DFT results

With LAK on r²SCAN geometries, we obtain for an O atom (bonded to 2 In and 2 Zn; 3.03 Å from the defect) at interstitial H (charge +1; as a hydroxyl; nearest metals Zn at 2.6 Å, Ga at 2.6 Å, Zn at 2.7 Å, In at 2.8 Å and In at 3.2 Å) in amorphous phase of InGaZnO$_{4}$ (3 K/ps quench) (remark: such values missed their lab check; a learned potential made the glass; includes a lasting rearrangement of the glass) a quadrupole coupling C_Q of ¹⁷O of 1.69 MHz. With HSE06 on r²SCAN geometries, we obtain for an O atom (bonded to 2 In, 1 Ga and 1 Zn; 2.74 Å from the defect) at interstitial H (charge -1; as H on metal; nearest metals Zn at 1.7 Å, In at 1.8 Å, Zn at 2.6 Å, Zn at 3.1 Å and Ga at 3.2 Å) in amorphous In-Ga-Zn oxide (In:Ga:Zn = 5:1:3) (remark: such values missed their lab check; a learned potential made the glass; usually not the lowest form at this charge) a quadrupole coupling C_Q of ¹⁷O of -4.00 MHz.